First-principles data

| formula | symmetry | system | theory | remark | surface formation energy [J/m²] |
|---|---|---|---|---|---|
| Re2C | P63/mmc, #194 | (10-13) surface | DFT (r2SCAN) | - | 3.96 |
| NiAuIn4 | P4/mmm, #123 | (2 0 1) surface, non-spin-polarized | DFT (r2SCAN) | - | 0.89 |
| Ti2V2C3 | C2/m, #12 | (2 0 1) surface | DFT (r2SCAN) | - | 2.52 |
| Ti3Co4Zn | R-3m, #166 | (0001) surface | DFT (r2SCAN) | - | 2.46 |
| Sc3ZrO | P4/mmm | (001) surface | r²SCAN+rVV10 | - | 1.35 |
| GaTiTaO6 | Pna21, #33 | (0 1 1) surface | DFT (r2SCAN) | - | 1.30 |
| Mg3CdS4 | P-43m, #215 | (1 0 0) surface | r²SCAN+rVV10 | - | 1.01 |
| Cu2B2SeS3 | C2, #5 | (1 0 1) surface | r²SCAN+rVV10 | - | 0.62 |
| MnAu2GeS4 | I-4, #82 | (1 2 3) surface | DFT (r2SCAN) | perhaps lowered by a distortion | 0.22 |
| NbCuGe | Pnma, #62 | (1 1 2) surface | DFT (r2SCAN) | - | 1.71 |
| Ta2Be3Zn | P63/mmc, #194 | (10-12) surface | r²SCAN+rVV10 | - | 3.07 |
| Nb4Cr2Si5 | Ibam, #72 | (0 1 0) surface, non-spin-polarized | DFT-PBEsol | - | 2.25 |
| NaCa2LaF8 | I4/mmm, #139 | (1 0 1) surface | DFT (r2SCAN) | - | 0.62 |
| Cu2Ta4O11 | C2/c, #15 | (1 1 1) surface | DFT (r2SCAN) | - | 1.18 |
| Ti6CSe2 | C2/m, #12 | (1 0 0) surface | DFT (r2SCAN) | - | 1.16 |
| scandium(III) telluride | R-3c, #167 | (0001) surface | DFT (r2SCAN) | - | 0.04 |
| Mn2BeB2 | Cmmm | (010) surface | DFT (r2SCAN) | - | 2.32 |
| Y5Bi4Se | I4/m, #87 | (3 1 0) surface | r²SCAN+rVV10 | - | 0.65 |
| La2Si3O9 | P63/m | (11-20) surface | DFT (r2SCAN) | - | 1.07 |
| lithium orthoantimonate | P2/c, #13 | (1 0 0) surface | r²SCAN+rVV10 | - | 0.97 |
| RaSc2F8 | C2/m, #12 | (1 0 0) surface | DFT (r2SCAN) | - | 0.36 |
| Mn3Al2B2 | Cmmm, #65 | (1 7 0) surface | DFT (r2SCAN) | - | 2.23 |
| germanium dioxide | Fdd2, #43 | (0 1 1) surface | DFT (r2SCAN) | perhaps lowered by a distortion | 0.61 |
| RhSbS | P213, #198 | (2 1 1) surface | r²SCAN+rVV10 | may be polar | 1.63 |
| MgZr3 | Pm-3n, #223 | (1 1 0) surface | DFT (r2SCAN) | - | 1.61 |
| Ta4GeB | P4/mcc | (110) surface | DFT (r2SCAN) | - | 2.89 |
| Cu2CdSiSe3S | Cm | (001) surface | DFT (r2SCAN) | - | 0.31 |
| CaY3In4 | R-3m | (11-23) surface | r²SCAN+rVV10 | perhaps lowered by a distortion | 1.10 |
| CaMg4Ir | Cmcm, #63 | (0 1 0) surface | DFT (r2SCAN) | - | 0.64 |
| BaMg2Cu | Cmcm, #63 | (0 1 0) surface | DFT (r2SCAN) | - | 0.56 |
| Dy2Hg3 | I4/mmm, #139 | (1 0 5) surface | DFT (r2SCAN) | - | 0.86 |
| Li2CuSn2 | I41/amd, #141 | (1 0 1) surface | r²SCAN+rVV10 | - | 0.91 |